Calculated properties

Q: What does derived from the RPA on the spins' coupling (on r2SCAN+U's orbitals) give for AlMn2AgTe4 (C2)?
A: The lead of the best antiparallel order over parallel spins by the RPA is 267 meV per magnetic atom.

Task: estimate the derived from the RPA on the spins' coupling (on r2SCAN+U's orbitals) result for V2P4S13 (P-1) (remark: too small to rank the orders).
Answer: lead of the best antiparallel order over parallel spins by the RPA 1 meV per magnetic atom

Q: What does derived from the RPA on the spins' coupling (on r2SCAN+U's orbitals) give for MgVO2 (Fd-3m)?
A: The lead of the best antiparallel order over parallel spins by the RPA is 215 meV per magnetic atom.

Q: What does derived from the RPA on the spins' coupling (on r2SCAN+U's orbitals) give for AgMn3AsTe2 (Imm2)?
A: The lead of the best antiparallel order over parallel spins by the RPA is 221 meV per magnetic atom.